First-principles data

With r2SCAN+rVV10//rev-vdW-DF2, we obtain for BHCl₂ on Mo(110) (remark: the same calculation in rev-vdW-DF2 missed its lab check) an energy of adsorption (negative = exothermic) of -2.64 eV and a ΔE_form with HCl, BH₃ and H₂ gases as the energy reference of -4.41 eV.
With ωB97M-V//r2SCAN+rVV10, we obtain for Mo(NMe2)4 adsorbed on hydroxylated monoclinic ZrO2(-111), with 4.5 bridging OH per nm² (undissociated, 0.75 molecules/nm²) (remark: not checked against measurements; at best metastable, as a reacted form is lower in r2SCAN+rVV10; a bond of the surface opens) an adsorption energy, defined as E(adsorbate/surface) − E(surface) − E(free adsorbate) of -1.85 eV.
With r2SCAN+rVV10, we obtain for atomic Cl adsorbed on fluorinated bixbyite Y2O3(111), with 9.3 F per nm² (coverage 0.52 per nm²) (remark: not checked against measurements; a self-trapped state could be lower; the gap nearly closes, so it's sensitive to the cell and method; one of several forms of this termination) an adsorption energy, defined as E(adsorbate/surface) − E(surface) − E(free adsorbate) of -1.33 eV and an energy of adsorption from half an isolated Cl₂ molecule of -0.02 eV.
Calculations on AlCl₃/α-quartz SiO₂(0001), geminal silanol density 9.7 nm⁻² (undissociated, 0.70 molecules/nm²) with ωB97M-V//r2SCAN+rVV10 (remark: the same calculation in r2SCAN+rVV10 missed its lab check; counts from the monomer, though the vapour can be largely dimers) yield an adsorption energy, defined as E(adsorbate/surface) − E(surface) − E(free adsorbate) of -1.64 eV.
Calculations on the H₂S adsorption complex on clean Cu(100) (undissociated, 0.99 molecules/nm²) with rev-vdW-DF2 (remark: the same calculation in r2SCAN+rVV10 missed its lab check) yield an adsorption energy, defined as E(adsorbate/surface) − E(surface) − E(free adsorbate) of -0.54 eV.
Calculations on Si(OEt)4 adsorbed on bare monoclinic HfO2(-111) (undissociated, 0.76 molecules/nm²) with rev-vdW-DF2//r2SCAN+rVV10 (remark: not checked against measurements) yield an adsorption energy, defined as E(adsorbate/surface) − E(surface) − E(free adsorbate) of -2.81 eV.
With HSE06-D3//r2SCAN+rVV10, we obtain for MgCp2 adsorbed on bare rutile TiO2(110) (undissociated, 0.87 molecules/nm²) (remark: not checked against measurements; partly dissociated, with a bond stretched by over 18%; depends on the slab's thickness) an adsorption energy, defined as E(adsorbate/surface) − E(surface) − E(free adsorbate) of -2.04 eV.
Calculations on tBuNH2 adsorbed on TiN(111), with a full layer of NH in the places of the next N (undissociated, 1.08 molecules/nm²) with vdW-DF2 (remark: not checked against measurements; an idealized termination) yield an adsorption energy, defined as E(adsorbate/surface) − E(surface) − E(free adsorbate) of -0.39 eV.
With rev-vdW-DF2//r2SCAN+rVV10, we obtain for SiCl4 adsorbed on β-Si3N4(0001) with 6.0 OH and 6.0 NH per nm² (coverage 0.67 per nm², intact) (remark: not checked against measurements; the surface is metastable, as it has a lower form) an adsorption energy, defined as E(adsorbate/surface) − E(surface) − E(free adsorbate) of -0.34 eV.
With r2SCAN+rVV10//rev-vdW-DF2, we obtain for C2H6 adsorbed on Al/Ir-terminated IrAl(110) (remark: the same calculation in rev-vdW-DF2 missed its lab check) an energy of adsorption (negative = exothermic) of -0.26 eV and an E_f (vs. CH₄(g), H₂(g)) of 0.54 eV.
Calculations on C₂H₂ on an initially clean (111) surface of CoSi₂, topmost layers Si-Co-Si (undissociated, 0.91 molecules/nm²) with rev-vdW-DF2 (remark: not checked against measurements) yield an adsorption energy, defined as E(adsorbate/surface) − E(surface) − E(free adsorbate) of -2.59 eV.
Calculations on NH₃ adsorbed on an amorphous Si₂N₂O surface terminated with 1.7 NH₂, 3.4 OH and 3.4 NH groups per nm² (undissociated, 0.85 molecules/nm²) with HSE06-D3//r2SCAN+rVV10 (remark: not checked against measurements; one small patch, and a learned potential made the glass; the surface is metastable, as it has a lower form) yield an adsorption energy, defined as E(adsorbate/surface) − E(surface) − E(free adsorbate) of -0.75 eV.
Calculations on SiF4 adsorbed on Si(100)-(2×1), with one NH2 and one H on each dimer, and every NH2 on the same side of the row (coverage 0.85 per nm², intact) with rev-vdW-DF2//r2SCAN+rVV10 (remark: not checked against measurements) yield an adsorption energy, defined as E(adsorbate/surface) − E(surface) − E(free adsorbate) of -0.54 eV.
Calculations on AsH₃ adsorbate on a clean NiSi(010) substrate, space group Pnma (No. 62, standard setting), b shortest (undissociated, 0.89 molecules/nm²) with RPBE (remark: not checked against measurements; the thin slab distorts; the surface is metastable, as it has a lower form; at best metastable, as a reacted form is lower in r2SCAN+rVV10) yield an adsorption energy, defined as E(adsorbate/surface) − E(surface) − E(free adsorbate) of -0.40 eV.
Calculations on WF6 adsorbed on hydroxylated rutile SnO2(110), with 4.7 terminal OH and 4.7 bridging OH per nm² (coverage 0.78 per nm², intact) with ωB97M-V//r2SCAN+rVV10 (remark: not checked against measurements; depends on the slab's thickness) yield an adsorption energy, defined as E(adsorbate/surface) − E(surface) − E(free adsorbate) of -0.63 eV.
With rev-vdW-DF2, we obtain for RhF₄ on Rh(111) (remark: this method missed its lab check) an energy of adsorption (negative = exothermic) of -3.95 eV and a formation energy relative to Rh(s), HF(g) and H₂(g) of 1.09 eV.
Calculations on Co(CH2CHCH2)(CO)3 adsorbed on Al/Co-terminated CoAl(110) precovered with 6.3 CH3 per nm² (1.6 nm² cell) with r2SCAN+rVV10//rev-vdW-DF2 (remark: the same calculation in rev-vdW-DF2 missed its lab check on clean surfaces; the program warned about an electronic state; the slab's lower magnetic state isn't used) yield an energy of adsorption (negative = exothermic) of -0.47 eV.
With RPA+rSE@PBEsol//r2SCAN+rVV10, we obtain for acetylacetone (enol) adsorbed on bare α-Al2O3(0001) (coverage 0.73 per nm², intact) (remark: at best metastable, as a reacted form is lower in r2SCAN+rVV10) an adsorption energy, defined as E(adsorbate/surface) − E(surface) − E(free adsorbate) of -2.04 eV.
Calculations on RuCpEt(CO)2 adsorbed on Ru(0001), with a full layer of H in fcc hollows (undissociated, 0.99 molecules/nm²) with r2SCAN+rVV10 (remark: not checked against measurements) yield an adsorption energy, defined as E(adsorbate/surface) − E(surface) − E(free adsorbate) of -0.72 eV.
With RPBE-D3//r2SCAN+rVV10, we obtain for MeSH adsorbed on a free monolayer of MoS2 (undissociated, 0.72 molecules/nm²) (remark: not checked against measurements) an adsorption energy, defined as E(adsorbate/surface) − E(surface) − E(free adsorbate) of -0.29 eV.
Calculations on HfCp(NMe2)3 adsorbed on bare Ir(111) (coverage 0.98 per nm², intact) with rev-vdW-DF2 (remark: the same calculation in r2SCAN+rVV10 missed its lab check) yield an adsorption energy, defined as E(adsorbate/surface) − E(surface) − E(free adsorbate) of -2.51 eV.
With rev-vdW-DF2, we obtain for ethyl thiol on an unpassivated tantalum (110) surface (undissociated, 0.81 molecules/nm²) (remark: the same calculation in r2SCAN+rVV10 missed its lab check; at best metastable, as a reacted form is lower in r2SCAN+rVV10) an adsorption energy, defined as E(adsorbate/surface) − E(surface) − E(free adsorbate) of -1.67 eV.
Calculations on C2H6 adsorbed on Mo/N-terminated β-Mo2N(001) with r2SCAN+rVV10//rev-vdW-DF2 (remark: the same calculation in rev-vdW-DF2 missed its lab check) yield an energy of adsorption (negative = exothermic) of -0.43 eV and an E_f (vs. CH₄(g), H₂(g)) of 0.37 eV.
With RPBE//rev-vdW-DF2, we obtain for Co(CO)3(NO) adsorbed on Co/Si-terminated CoSi(100) precovered with 6.8 Cl per nm² (1.17 nm² cell) (remark: the same calculation in rev-vdW-DF2 missed its lab check on clean surfaces; the surface itself rearranges; a bond is so stretched that an adsorbate may be little more than its pieces; the layer rearranges into a higher form than its reference, and a lower one may exist) an energy of adsorption (negative = exothermic) of 1.41 eV.
Calculations on CH₃CHCH₂* on Si-terminated IrSi(011) (setting with b < a < c) with RPBE//rev-vdW-DF2 (remark: the same calculation in rev-vdW-DF2 missed its lab check) yield an energy of adsorption (negative = exothermic) of -0.24 eV and an E_f (vs. CH₄(g), H₂(g)) of 2.80 eV.
With rev-vdW-DF2//r2SCAN+rVV10, we obtain for atomic H adsorbed on Si0.5Ge0.5(100), with OH on each dimer's Si and H on its Ge, on alternate sides of the row (surface coverage 0.82 /nm²) (remark: not checked against measurements; one random arrangement of the alloy; a bond of the surface opens) an adsorption energy, defined as E(adsorbate/surface) − E(surface) − E(free adsorbate) of -1.59 eV and an energy of adsorption from half an isolated H₂ molecule of 0.84 eV.
With RPBE-D3//r2SCAN+rVV10, we obtain for CH4 adsorbed on hydroxylated hexagonal La2O3(0001), with 10.0 OH per nm² (coverage 0.83 per nm², intact) (remark: not checked against measurements; one of several forms of this termination; the surface is metastable, as it has a lower form) an adsorption energy, defined as E(adsorbate/surface) − E(surface) − E(free adsorbate) of -0.25 eV.
Calculations on AlMe2Cl adsorbed on bare Ge(100), with buckled dimers (p(2×2)) (coverage 0.78 per nm², intact) with HSE06-D3//r2SCAN+rVV10 (remark: the same calculation in r2SCAN+rVV10 missed its lab check; counts from the monomer, though the vapour can be largely dimers; at best metastable, as a reacted form is lower in r2SCAN+rVV10) yield an adsorption energy, defined as E(adsorbate/surface) − E(surface) − E(free adsorbate) of -1.65 eV.
With RPBE//rev-vdW-DF2, we obtain for AlBr3 adsorbed on Al-terminated Al3Ta(110) (remark: the same calculation in rev-vdW-DF2 missed its lab check) an energy of adsorption (negative = exothermic) of -1.48 eV and a formation energy relative to Al(s), HBr(g) and H₂(g) of -4.39 eV.
Calculations on CH3 adsorbed on Al-terminated θ-CuAl2(001) precovered with 8.2 CH3 per nm² (1.46 nm² surface supercell) with RPBE//rev-vdW-DF2 (remark: the same calculation in rev-vdW-DF2 missed its lab check on clean surfaces; the surface itself rearranges; the layer rearranges into a higher form than its reference, and a lower one may exist) yield an energy of adsorption (negative = exothermic) of -0.41 eV and an adsorption energy relative to that on the clean surface (positive = destabilized) of 1.54 eV.
Calculations on (benzene)(1,3-cyclohexadiene)ruthenium adsorbed on W(110), with half a layer of O in threefold hollows (2×1) (undissociated, 0.88 molecules/nm²) with r2SCAN+rVV10 in VASP (remark: not checked against measurements; at best metastable, as a reacted form is lower in r2SCAN+rVV10) yield an adsorption energy, defined as E(adsorbate/surface) − E(surface) − E(free adsorbate) of -0.91 eV.
With rev-vdW-DF2//r2SCAN+rVV10, we obtain for OH adsorbed on amorphous InGaZnO4 with 6.9 OH per nm² (coverage 0.86 per nm², intact) (remark: not checked against measurements; one small patch, and a learned potential made the glass; the surface is metastable, as it has a lower form) an adsorption energy, defined as E(adsorbate/surface) − E(surface) − E(free adsorbate) of -1.61 eV.